Calculated properties

We ran DFT (r2SCAN) on orthorhombic ZrCoP (Pnma) and found that its density of states at the Fermi level is 0.14 per eV per atom.
We ran DFT (r2SCAN) on Mg2TiNbN4 (P2/m) and found that its density of states at the Fermi level is 0.25 per eV per atom.
We ran DFT (r2SCAN) on MgNi5As2 (Immm) and found that its density of states at the Fermi level is 0.59 per eV per atom.
When rhombohedral La2Ge2Te (R-3m) is calculated with r2SCAN+rVV10, the density of states at the Fermi level is 0.41 per eV per atom.